Computed values

## monolayer GaS on a polar monolayer of α-In2Se3-type Ga2Te3, 2×2 on √3×√3 cells, rotated by 30°, the polar layer strained to fit, as the polar layer's dipole switches from away from GaS to toward it
HSE06 on r2SCAN+rVV10 geometries results
remark: not checked against measurements
change in the conduction band offset (GaS's edge minus the polar layer's): -0.884 eV
change in the mean electrostatic potential at GaS's atoms relative to the polar layer's: 0.851 V